Simulation summary

## N2H4 on fluorinated anatase-phase TiO2(101) with terminal and bridging F densities of 5.2 and 5.2 nm⁻², molecular adsorbate, areal density 0.86 nm⁻²
r2SCAN+rVV10 results
shortest N(adsorbate)-Ti(surface) bond length: 2.23 angstrom
N-H(ads)···F hydrogen bond length (shortest, H···F): 2.08 angstrom
largest Δd(N-H) on adsorption: 0.009 angstrom
largest change in N-N bond length on adsorption: -0.003 angstrom